r2SCAN gives interstitial nickel atom at a 30° Shockley partial dislocation in Si (Fd-3m, #227) (Burgers vector 1/6⟨112⟩, line along ⟨110⟩, glide plane (111), core structure: glide set, with its core atoms paired along the line, one defect per 15.4 Å of line) a dNN(Ni), bulk, q = 0 of 2.29 Å, a Löwdin charge of Ni in the bulk, charge state 0 of 0.51 e and a bulk defect relaxation volume (q = 0) of 4.3 Å³.
PBEsol gives Cu-site Ni impurity at the edge dislocation (b = 1/2⟨110⟩) in Cu (Fm-3m, #225) (1/2⟨110⟩(111) slip system, dislocation line along ⟨112⟩, one defect every 8.7 Å along the dislocation) a nearest-neighbor distance of Ni in the bulk of 2.5 Å and a Lowdin charge of Ni, bulk of 0.01 e.